Relaxed structures from a DFT study of the aqueous cleavage of the Hf-O bond of Hf(OH)3-OZr(OH)3 (a cluster model of doped or mixed HfO2) by OH⁻; 3 further explicit waters, hydrolysis

They can include metastable forms and fragments. Learned potentials proposed many of the starting structures.

The products' complex (13 H, 1 Hf, 11 O and 1 Zr atoms, charge -1, singlet), relaxed in B3LYP-D4 in a continuum of water:
26
pbc="F F F"
O -1.647 -1.602 0.909
Zr -1.536 0.047 2.015
O -3.498 0.629 1.927
O 0.57 -0.046 2.215
O -1.07 1.79 0.94
Hf 1.272 -0.43 -1.956
O 1.964 -2.283 -2.408
O -0.716 -0.908 -1.539
O 3.067 0.553 -2.113
O -1.65 -0.273 4.038
O 0.761 0.104 -3.859
O 1.733 -1.06 0.188
O 0.702 1.48 -0.882
H -1.308 -1.457 -0.018
H -3.927 1.463 2.158
H 1.088 0.695 2.557
H 2.315 -2.92 -1.772
H -1.436 -0.341 -1.847
H 3.262 1.49 -1.982
H -2.513 -0.167 4.464
H -1.823 2.317 0.635
H -0.102 -0.142 -4.22
H 1.837 -2.005 0.372
H 1.274 -0.641 1.011
H 1.408 2.108 -0.668
H -0.025 1.598 -0.166

The reactants' complex (13 H, 1 Hf, 11 O and 1 Zr atoms, charge -1, singlet), relaxed in B3LYP-D4 in a continuum of water:
26
pbc="F F F"
O 0.861 -1.212 1.549
Zr -0.256 -2.104 -0.02
O 1.501 -1.241 -1.285
O 0.827 -3.826 -0.025
O -0.998 -0.029 -0.212
Hf -0.358 2.065 -0.092
O 0.728 1.299 1.79
O -2.008 2.395 1.102
O -1.298 2.655 -1.799
O -1.771 -2.754 1.162
O 0.51 3.866 0.325
O 1.354 1.284 -1.061
O -1.225 -2.458 -1.794
H 0.816 0.267 1.753
H 1.457 -1.471 -2.225
H 1.684 -3.979 -0.446
H 0.276 1.508 2.621
H -2.558 1.683 1.453
H -0.846 2.636 -2.654
H -1.752 -2.713 2.129
H 1.722 -1.587 1.779
H 1.11 4.03 1.065
H 1.498 -0.212 -1.236
H 2.198 1.75 -0.981
H -1.543 -1.792 -2.418
H -1.93 -0.058 -0.479
